Zn_6 on the (101) face of α-cristobalite SiO$_2$, single silanol number 4.9 OH/nm², non-reacted adsorption configuration / rev-vdW-DF2 (remark: the same calculation in r2SCAN+rVV10 missed its lab check; the flat form isn't level) / total energy difference, heaped or upright configuration minus flat-lying configuration -0.22 eV
4-atom Sn cluster on the β-Si$_3$N$_4$(10$\bar{1}$0) surface terminated by 4.5 NH$_2$ and 4.5 NH per nm², non-reacted adsorption configuration / HSE06+D3(BJ)//r2SCAN+rVV10 (remark: the same calculation in r2SCAN+rVV10 missed its lab check; may include a change of the surface itself; the flat form isn't level) / total energy difference, heaped or upright configuration minus flat-lying configuration -0.03 eV